Calculated properties

compound & symmetry & system & theory & result \\
\hline
IrErGe (210) & Pnma, #62 & - & r²SCAN & surface energy σ 1.42 J/m² \\
Gd2PbSe4 & P2/m, #10 & - & HSE06 & calculated smallest direct band-gap energy E_g,dir 2.27 eV; calculated E_g (with SOC) 2.00 eV \\
Ga2BaSiS6 & P1, #1 & temperature: 300, grain: 20 & GGA-PBEsol & maximum directional κ_lat at T = 300 K from the phonon BTE with PBEsol force constants 1.11 W m⁻¹ K⁻¹; directionally averaged isotopically pure lattice thermal conductivity κ_lat at 300 K from the Boltzmann transport equation with the PBEsol functional 1.02 W m⁻¹ K⁻¹; four-phonon scattering fraction for heat-carrying phonons at 300 K (BTE, PBEsol) 13.6 %; MFP above which phonons contribute half of κ_L at 300 K from the Boltzmann transport equation with PBEsol 17.7 nm; κ_lat (a axis, 300 K, PBEsol BTE) 0.93 W m⁻¹ K⁻¹; lattice thermal conductivity along the b axis at 300 K from the Boltzmann transport equation with PBEsol 1.06 W m⁻¹ K⁻¹ \\
AlMg2CuSe4 & I-42m, #121 & - & HSE06 & calculated band gap 2.76 eV \\
ordered Mg0.4Cd0.6Se & Cmc2_1, #36 & - & r²SCAN & ρ 4.66 g/cm^3; energy relative to competing phases 2 meV atom⁻¹; atomisation energy per atom 2.97 eV/atom \\
Cu2YGe2 (103) & I4/mmm, #139 & - & GGA-PBEsol & surface energy σ 1.12 J/m² \\
Hf6CN2 & P-31m & (2-1-12) surface & r²SCAN & workfunction 3.18 eV \\
GaZn2Nb & P4/mmm, #123 & - & r²SCAN with the coupling to phonons & γ (r2SCAN, with SOC correction if any) 2.13 mJ/(mol K²) \\
Cd6PbO8 & Fm-3m, #225 & - & r²SCAN & net magnetic moment μ 0.00 μ_B/atom \\
ZrCs2O3 & Cmcm, #63 & - & PBE0 & low-frequency dielectric constant 16.6 \\
Cd4OS3 & P-43m, #215 & - & r²SCAN & modulus of elasticity in shear 16 GPa; Young's modulus of elasticity 44 GPa \\
Hf2TiO6 & P42/mnm & - & Boltzmann equation in r²SCAN & relative coherence contribution to the lattice thermal conductivity at 300 K (BTE, r2SCAN) 8.00 %; κ_ph anisotropy ratio (max/min, 300 K, r2SCAN-BTE) 1.16; r2SCAN BTE phonon thermal conductivity κ_ph in the direction of poorest heat conduction at 300 K 7.11 W m⁻¹ K⁻¹; mean relative spectral width of the phonon modes at 300 K from Boltzmann transport theory at the r²SCAN level 3.20 %; average lattice thermal conductivity at 300 K (r2SCAN) 7.5 W m⁻¹ K⁻¹ \\